Calculated properties

Calculations on the reaction SiH2(g) → SiH2* (addition to dangling bonds; the Si atom bridges the two sites) at two bonded surface atoms (bare C and bare C) on otherwise hydrogen-terminated diamond(110) (1.07 nm² cell) with RPBE//r2SCAN+rVV10 (remark: not checked against measurements; a structure isn't fully relaxed) yield a reaction energy relative to the separated reactants of -2.40 eV.
With RPBE//rev-vdW-DF2, we obtain for the reaction MoF5* + Si* → MoF4* + SiF* on Si-terminated Mo5Si3(110) (remark: this method puts whole depositions too far uphill) a reaction energy at infinite separation of the adsorbed species of -0.80 eV.
Calculations on the loss of one O atom from adsorbed HCHO to the Ru(0001) surface, leaving CH2* and O*, at a CH2CHCH2 precoverage of 2.9 per nm² (1.02 nm² cell) with RPBE//rev-vdW-DF2 (remark: not checked against measurements) yield a reaction energy at infinite separation of the adsorbed species of -0.99 eV.
Calculations on the decomposition of adsorbed N(CH3)2 to adsorbed CH3NCH2 and adsorbed H on silicon-terminated NbSi2(10-12) with 13.7 preadsorbed silicon atoms per square nanometer (1.53 nm² cell) with RPBE//rev-vdW-DF2 (remark: not checked against measurements; the surface itself rearranges; the layer rearranges into a higher form than its reference, and a lower one may exist; the layer rearranges into a lower form than its reference; the layer has a lower arrangement that the search missed) yield a reaction energy at infinite separation of the adsorbed species of 0.32 eV.
Calculations on the reaction SiH2Cl2(g) → SiHCl2* + H* (dissociative adsorption; SiHCl2 goes to the B atom and H to the Ge atom) at the two atoms of one dimer (bare Ge and bare B) on clean germanium (001) surface with a 2×1 reconstruction (2.56 nm² cell) with r2SCAN+rVV10 (remark: not checked against measurements) yield a reaction energy ΔE, separated reactants → product, at the most favorable site found of -2.07 eV.
Calculations on the fragmentation of surface-bound MoN(PF3) into surface-bound MoN and PF3 on the (001) face of beta-Mo2N terminated by molybdenum and nitrogen with RPBE//rev-vdW-DF2 (remark: this method puts whole depositions too far uphill; a ligand is bound by another atom than usual) yield a reaction energy at infinite separation of the adsorbed species of 0.05 eV.
Calculations on the reaction Si-O + HCl → Si-Cl + H-O of one molecule with one Si-O bond in amorphous SiOₓ with x = 1.75 (modelled as Si40O70) (at one 1.62 Å bond picked as typical, with the attacked Si bonded to 3 O and 1 Si, and the leaving O to 2 Si at an angle of 156° to the bond) with PBE0-D3(BJ) on r2SCAN+rVV10 geometries (remark: the same calculation in r2SCAN+rVV10 missed its lab check on reaction energies; the glass is a bond-switching model) yield a reaction energy relative to the gas-phase molecule and the pristine glass (negative = exothermic) of 1.01 eV.
With optB88-vdW//rev-vdW-DF2, we obtain for the loss of one H atom from adsorbed CH3OH to the Mo(110) surface, leaving CH2OH* and H*, at a C6H6 precoverage of 1.7 per nm² (1.75 nm² cell) (remark: not checked against measurements) a reaction energy at infinite separation of the adsorbed species of -0.51 eV.
With rev-vdW-DF2//r2SCAN+rVV10, we obtain for the etch step *PtF5 + *F → PtF6(g) (the Pt is an adatom, and takes F from the terrace) on Pt(111) with 3.7×10¹⁴ F/cm² on its terrace (1.07 nm² cell) (remark: not checked against measurements) a reaction energy with the product kept adsorbed in its lowest-energy geometry found of 0.03 eV.
With HSE06-D3(BJ)//r2SCAN+rVV10 with a ωB97M-V cluster correction, we obtain for the reaction O-Ta(NMe2)4* → O-TaH(NMe2)3* + MeN=CH2 (β-hydride elimination; following O-H* + Ta(NMe2)5 → O-Ta(NMe2)4* + HNMe2; the grafted Ta is bonded to one O of the surface) on α-cristobalite SiO2(101) with a single-silanol density of 4.9 nm⁻² (1.63 nm² cell) (remark: not checked against measurements) a reaction energy ΔE with the products at infinite separation of 2.13 eV, a reaction energy to the bound products, pre-desorption of 1.61 eV and a desorption energy E_des of the gaseous product of 0.52 eV.
Calculations on the reaction BF2* → BF* + F* on Rh(100) with RPBE//rev-vdW-DF2 (remark: not checked against measurements) yield a reaction energy at infinite separation of the adsorbed species of 0.20 eV.
With RPBE//rev-vdW-DF2, we obtain for the TiI4* + SiCl3* → TiI3* + SiCl3I* step on the (0001) surface of Ti5Si3 with mixed Si/Ti termination (remark: this method puts whole depositions too far uphill; the program warned about an electronic state) a reaction energy at infinite separation of the adsorbed species of -0.06 eV.
Calculations on the surface step OH_ads → H_ads + O_ads on D0_23-ZrAl3(110) (Al-terminated) with optB88-vdW//rev-vdW-DF2 (remark: not checked against measurements) yield a reaction energy at infinite separation of the adsorbed species of -0.58 eV.
Calculations on HI* dissociation to H* + I* on Si-precovered (7.9 nm⁻²) Si-terminated TaSi2(10-12) (1.53 nm² cell) with rev-vdW-DF2 (remark: not checked against measurements; the surface itself rearranges) yield a reaction energy at infinite separation of the adsorbed species of -1.03 eV.
With RPBE//r2SCAN+rVV10, we obtain for the reaction O-H* + WF6 → O-WF5* + HF (first ligand exchange) on amorphous Al2O3 with an areal OH density of 7.2 groups/nm² (1.11 nm² cell) (remark: not checked against measurements; one patch of a glass that a learned potential made) a best-site reaction energy including product desorption, from separated reactants to separated products (best of the sites found) of -0.55 eV.
With r2SCAN+rVV10, we obtain for the reaction NH3(g) → NH2* + H* (dissociative adsorption; NH2 goes to the In rest atom and H to the In adatom) at an adatom and the nearest rest atom (bare In and bare In) on clean InN(0001) surface with indium adatoms in a (2×2) arrangement (1.30 nm² cell) (remark: not checked against measurements; its electronic state is in doubt; the path was followed in a higher electronic state) a reaction energy relative to the separated reactants of -1.49 eV.
Calculations on HI* → H* + I* on Si-terminated CoSi2(111) with rev-vdW-DF2 (remark: not checked against measurements) yield a reaction energy at infinite separation of the adsorbed species of -1.45 eV.
Calculations on the etch step *TiCl2 + HF(g) → *TiCl2-F + H (on 1 O), where F is shared with Ti (HF splitting its H-F bond) on Cl-terminated rutile TiO2(110) with terminal and bridging chlorine coverages of 2.6 and 2.6 nm⁻², respectively (at a site where one Ti atom starts bonded to O at 1.83, O at 1.84, O at 1.96, O at 2.01, Cl at 2.47, Cl at 2.50 Å, 1.15 nm² cell) with rev-vdW-DF2//r2SCAN+rVV10 (remark: not checked against measurements; includes the strain of a crowded layer; other bonds change too; sensitive to the slab's thickness; the product isn't quite the equation's) yield a reaction energy from the separated reactants to the product of -0.70 eV.
Calculations on the reaction H2* → 2 H* on Al-terminated RuAl(100) precovered with 5.6 I per nm² (1.07 nm² cell) with r2SCAN+rVV10//rev-vdW-DF2 (remark: not checked against measurements; a stray imaginary mode, so a lower structure may lie near) yield a reaction energy at infinite separation of the adsorbed species of -0.61 eV.
Calculations on the reaction Si-O + HBr → Si-Br + H-O of one molecule with one Si-O bond in amorphous SiO2 with one OH group per six Si atoms (Si36O75H6 model) (at one 1.64 Å bond picked for a low transition state, with the attacked Si bonded to 4 O, and the leaving O to 2 Si at an angle of 125° to the bond) with r2SCAN on r2SCAN+rVV10 geometries (remark: the same calculation in r2SCAN+rVV10 missed its lab check on reaction energies; the glass is a bond-switching model) yield a reaction energy relative to the gas-phase molecule and the pristine glass (negative = exothermic) of 0.59 eV.
Calculations on the etch step (*N)2SiF2 + COF2(g) → (*N)SiF3 + *N(COF) (COF2 breaking the Si-N back bond; once the site has reacted with 1 HF; the site also has a dative bond to *NH2) on β-Si3N4(0001) with a mixed termination of 6.0 NH and 6.0 F per nm² (1.50 nm² cell) with RPBE//r2SCAN+rVV10 (remark: not checked against measurements; other bonds change too) yield a ΔE_rxn (separated reactants → product, best site found) of 1.00 eV.
Calculations on CH2OH* dissociating to CHOH* + H* on Al/Cu-terminated η2-CuAl(001) (b < c < a) with RPBE//rev-vdW-DF2 (remark: not checked against measurements) yield a reaction energy at infinite separation of the adsorbed species of 0.92 eV.
With optB88-vdW//rev-vdW-DF2, we obtain for the reaction CH3CNCH2* → CH3C* + CH2N* on Al/Cu-terminated θ-CuAl2(101) (remark: not checked against measurements) a reaction energy at infinite separation of the adsorbed species of 0.17 eV.
With r2SCAN+rVV10, we obtain for the reaction SiH2Cl* → SiH2* + Cl* (decomposition of an adsorbed fragment; the group's Cl moves to a surface Ge atom that is three or more bonds from its site, and its Si atom bonds to a surface Ge atom that is two bonds from its site) at the two atoms of one dimer (Ge-SiH2Cl and Ge-Cl) on otherwise clean germanium(001)-2×1, strained by −1.5% in-plane (2.48 nm² cell) (remark: not checked against measurements; a state with two lone dangling bonds may have a lower, spin-polarized form; the reference surface relaxed to a lower form) an energy of the products relative to the reactants of 0.36 eV.